Computed values

With r2SCAN meta-GGA, we obtain for a Ga atom (bonded to 4 O; 2.60 Å from the defect) at interstitial H (charge -1; as H on metal; nearest metals Zn at 1.7 Å, In at 2.1 Å, Zn at 2.3 Å, Ga at 2.6 Å and In at 3.2 Å) in amorphous 1:1:2 indium-gallium-zinc oxide (remark: not checked against measurements; a learned potential made the glass; usually not the lowest form at this charge; without the cell's charged background, about 0.2 eV higher per unit of positive charge; with the core hole its sign may differ) an initial-state contribution to the Ga 1s binding energy shift from the average over Ga atoms in the defect-free film of -0.15 eV and an initial-state Ga 1s core-level binding energy shift relative to the same atom in the defect-free structure of -0.13 eV.
Calculations on tetrakis(dimethylamido)hafnium adsorbed on a full inhibitor layer of bis(dimethylamino)dimethylsilane (bound by SiMe2(NMe2)2 + H* → SiC4H12N* + C2H7N; 2.0 per nm²), less one molecule per cell, on β-Si3N4(0001) surface terminated with 6.0 OH nm⁻² and 6.0 NH nm⁻² (supercell area of 1.50 nm²) with rev-vdW-DF2//r2SCAN+rVV10 (remark: not checked against measurements; the slab has a lower form) yield a molecular adsorption energy (negative if bound) of -1.01 eV.
Calculations on the gas-phase reaction Ir(EtCp)(cod) + NH3 → Ir(NH2)(cod) + EtCpH (cod: 1,5-cyclooctadiene) with PBE0-D3(BJ) (remark: not checked against measurements; a species has a lower, rearranged form) yield an enthalpy change of the reaction at 298 K of 227.6 kJ/mol and a ΔS_rxn at 298 K and 1 bar of 58 J/(mol K).
With LAK ΔSCF on r2SCAN geometries, we obtain for an In atom (neighbours O at 2.05, 2.06, 2.07 and 2.11 Å; nearest metal Ga at 2.89 Å; 2.97 Å from the defect) at an O vacancy (charge +2; the missing O was bonded to 2 In and 2 Zn; nearest metals Zn at 1.9 Å, Zn at 2.3 Å, In at 2.3 Å, In at 3.0 Å and Zn at 3.3 Å) in amorphous InGaZnO4 with a low mass density of 4.75 g cm⁻³ (remark: not checked against measurements; a learned potential made the glass; the structure isn't a minimum in HSE06; includes a lasting rearrangement of the glass; without the cell's charged background, about 0.2 eV higher per unit of positive charge) an In 3d binding energy relative to the average for indium in the defect-free film of 0.02 eV.
Calculations on MoCl5 adsorbed on a full inhibitor layer of trimethoxy(phenyl)silane (bound by SiPh(OMe)3 → SiC9H13O3* + ½ H2; 1.3 per nm²) on clean (110) surface of molybdenum (supercell area of 1.54 nm²) with r2SCAN+rVV10 (remark: not checked against measurements) yield a molecular adsorption energy (negative if bound) of -4.23 eV.
Calculations on the gas-phase dissociation SiF3(hfac) → SiF2(hfac) + F (hfac: hexafluoroacetylacetonato) with ωB97M-V//ωB97X-D3(BJ) (remark: not checked against measurements) yield a bond dissociation energy D_0 of 4.46 eV.
Calculations on a gain peak (mostly the O-H stretch of weakly hydrogen-bonded OH bonded to Si; the lower in wavenumber of 2 such) in the infrared difference spectrum (after less before, reacting groups only, field normal to the surface, 20 cm-1 line width) of the step Hf-O-H* + HfCl4 → Hf-O-HfCl3* + HCl (earlier: HfCl4 binds at O-H and loses Cl as HCl, then H2O replaces the grafted group's Cl with OH, releasing HCl (three times)) on hydroxylated α-cristobalite SiO2(101) (single silanols, 4.9 OH/nm²) (simulation cell of 1.6 nm²) with r2SCAN+rVV10 (remark: such values missed their lab check in r2SCAN+rVV10; the product may have lower forms) yield a harmonic wavenumber of 3641 cm-1.
Calculations on CHOH adsorbed on Si-terminated ZrSi2(021) (axes c < a < b) with RPBE//rev-vdW-DF2 (remark: the same calculation in rev-vdW-DF2 missed its lab check) yield a formation energy E_f with respect to gaseous CH4, H2O and H2 of 2.03 eV.
With DFT (PBEsol), we obtain for a SrTiO3/CaZrO3 superlattice (perovskite structure, (001) orientation) (1 and 1 cation planes in turn, stress-free, space group Pc, pseudocubic axes a ≤ b) (remark: not checked against measurements; omits the quantum motion that keeps real SrTiO3 non-polar) a mean Ti polar displacement ⟨u_a⟩ of 0.125 Å, a mean Ti polar displacement along the b axis of 0.125 Å and an average polar shift of Ti in the c direction of 0.094 Å.
With rev-vdW-DF2, we obtain for the reaction C2H4* → 2 CH2* on Al-terminated γ-TiAl(110) a length of the breaking C-C bond at the TS of 2.03 Å, a magnitude of the TS imaginary frequency with the slab atoms held fixed of 544 cm-1, a net atomic Bader charges summed over the adsorbate in the transition state of -1.86 e and a ZPE difference between transition state and initial state of -0.06 eV.
With optB88-vdW//rev-vdW-DF2, we obtain for HCO* → CO* + H* on Rh(211) (remark: not checked against measurements) a reaction energy E_rxn, non-interacting separate adsorbates of -1.05 eV.
With harmonic transition-state theory on RPBE//rev-vdW-DF2, we obtain for cleavage of iodine from surface-bound Al(C2H5)I2, with Al(C2H5)I and I both staying adsorbed, on Al3Ta(110) terminated by aluminum a log10 k_fwd (s⁻¹) at 200 °C of 10.6, a log10 k_fwd (s⁻¹) at 300 °C of 11.0, a log10 k_fwd (s⁻¹) at 400 °C of 11.2, a log10 of the site-normalized backward rate constant in s⁻¹ at unit coverages, 300 °C of 11.2 and a base-10 logarithm of the reactive sticking coefficient at 300 °C of 0.0.
Calculations on the niobium platinum germanide NbPtGe in Pnma (DFT-r2SCAN optimised structure, b_0 < a_0 < c_0) with HSE06 + Boltzmann transport with a constant mean free path (remark: the same calculation in r2SCAN missed its lab check) yield a 295 K ordinary Hall coeff. (low field, B along a, − for electrons, + for holes) of -1.61 ×10⁻¹⁰ m³/C, an ordinary low-field Hall coefficient R_H for B ∥ b at 295 K (negative for electrons) of -7.98 ×10⁻¹⁰ m³/C, an initial slope dρ_H/dB of the ordinary Hall resistivity at 295 K for B ∥ c (negative if electron-like) of -3.86 ×10⁻¹⁰ m³/C and a direction-averaged ordinary low-field Hall coefficient R_H at 295 K (negative for electrons) of -4.48 ×10⁻¹⁰ m³/C.
Calculations on a free-standing (101) film of 8 cation layers cut from polar orthorhombic (Pca21) HfO2 (polar axis c, with 1 H2O taken up on each face per 36 Å² cell) with r2SCAN+rVV10 (remark: not checked against measurements; it may have no barrier to the lower form; only metastable) yield a mean metal–ligand bond distance ⟨d⟩ in metal layer 7 numbered from the positive polar face of 2.106 Å and a mean metal–ligand bond distance ⟨d⟩ in metal layer 8 numbered from the positive polar face of 2.073 Å.
With rev-vdW-DF2//r2SCAN+rVV10, we obtain for the reaction Si-H* + SiH3Cl → Si-SiH3* + HCl on Si(100)-(2×1) with H-Si-Si-H surface dimers (one H per dimer atom) (supercell area of 1.18 nm²) (remark: r2SCAN+rVV10 missed its lab check on barriers) an activation energy E_a referenced to the adsorbed state of 1.70 eV and a ΔE_TS (vs. separated reactants) of 1.44 eV.
Calculations on the aqueous conversion of [Co(C3H4N2)2(H2O)4]²⁺ (octahedral, quartet, ligand bound by 2 ring N, protonated at ring N ×2) to [Co(C3H4N2)2(H2O)3]²⁺ (trigonal bipyramidal, quartet, ligand bound by 2 ring N, protonated at ring N ×2) (balanced by liquid water; ligand, in any protonation state: imidazole) with r2SCAN-D4/SMD//B3LYP-D4 with no outer waters (remark: not checked against measurements) yield a ΔG° at 25 °C of 16.8 kJ/mol.